Calculations on Sr3Al2SnO9 in P-3m1 with DFT (LDA) (remark: doubtful: it includes the strain energy of another functional's geometry) yield an E_form of -2.8 eV atom⁻¹.